DFT results

crystal, symmetry, system, functional, result
InGaZnO4, P2/m, "V_In-Hf_In associate, Ga and Zn ordered in rows, charge -1, spin 1/2, on the In site with 6 O at a mean 2.19 Å and the In site with 6 O at a mean 2.19 Å, about C1 symmetry, nucleus: In with 6 O at 2.09 to 2.27 Å, 2.23 Å from the atom with the most spin", HSE06, quadrupole coupling eQVzz/h of ¹¹⁵In 159 MHz; field-gradient asymmetry η 0.57; net spin on the atom (in its Voronoi cell) -0.005 electrons; net s spin on the atom (in its PAW sphere) -0.003 electrons; net p spin on the atom (in its PAW sphere) -0.005 electrons
c-In2O3, -, "Cr_In, charge 0, spin 3/2, on the In site with 6 O at a mean 2.18 Å, about S6 symmetry, nucleus: In with 6 O at 2.13 to 2.23 Å, 3.31 Å from the atom with the most spin, mean of 6 alike", PBEsol on HSE06 geometries, quadrupole coupling eQVzz/h of ¹¹⁵In 120 MHz; net spin on the atom (in its Voronoi cell) 0.010 electrons